{"formula": "P4/mmm BaNb7O9(001) on Pnma BiCuS2(001)", "xc": "r2SCAN+rVV10", "shortest interatomic distance across the interface [angstrom]": 2.57, "interface dipole potential step ΔV [eV]": -1.76}
{"formula": "Nb2AlC(0001) (P6_3/mmc) on GaGeTe(0001) (R-3m)", "xc": "r2SCAN+rVV10", "shortest interatomic distance across the interface [angstrom]": 2.75, "interface dipole potential step ΔV [eV]": 0.604}
{"formula": "P63/mmc Ta2AlC(0001) on P63/mmc MnTe(10-12), fit 2", "xc": "r2SCAN+rVV10", "shortest interatomic distance across the interface [angstrom]": 2.74, "interface dipole potential step ΔV [eV]": 1.26}
{"formula": "P6/mmm TiB2(0001) on I41/a CaMoO4(001), fit 2", "xc": "r2SCAN+rVV10", "shortest interatomic distance across the interface [angstrom]": 1.87, "interface dipole potential step ΔV [eV]": 0.671}
{"formula": "P63/mmc Ru(0001) on Pnma GdGaO3(110)", "xc": "r2SCAN+rVV10", "shortest interatomic distance across the interface [angstrom]": 2.09, "interface dipole potential step ΔV [eV]": 0.244}
{"formula": "Ag(100) (Fm-3m) on CaO2(001) (I4/mmm)", "xc": "r2SCAN+rVV10", "shortest interatomic distance across the interface [angstrom]": 2.28, "interface dipole potential step ΔV [eV]": 0.193}
{"formula": "Fm-3m TiN(100) on R-3m AgScO2(01-12)", "xc": "r2SCAN+rVV10", "shortest interatomic distance across the interface [angstrom]": 2.09, "interface dipole potential step ΔV [eV]": -0.210}
{"formula": "Nb(100) (Im-3m) on Sr3GeO(010) (Pnma)", "xc": "r2SCAN+rVV10", "shortest interatomic distance across the interface [angstrom]": 2.15, "interface dipole potential step ΔV [eV]": 1.77}
{"formula": "ScPt3(100) (Pm-3m) on CdS(100) (F-43m), fit 2", "xc": "r2SCAN+rVV10", "shortest interatomic distance across the interface [angstrom]": 2.47, "interface dipole potential step ΔV [eV]": -1.84}
{"formula": "Fm-3m PrH2(111) on P-3m1 MgBr2(0001)", "xc": "r2SCAN+rVV10", "shortest interatomic distance across the interface [angstrom]": 3.30, "interface dipole potential step ΔV [eV]": 0.590}
{"formula": "Pt(111) (Fm-3m) on GeO2(110) (P4_2/mnm), fit 3", "xc": "r2SCAN+rVV10", "shortest interatomic distance across the interface [angstrom]": 2.08, "interface dipole potential step ΔV [eV]": -0.653}
{"formula": "P63/mmc CrSb(0001) on R-3c Al2O3(0001)", "xc": "r2SCAN+rVV10", "shortest interatomic distance across the interface [angstrom]": 2.13, "interface dipole potential step ΔV [eV]": 0.239}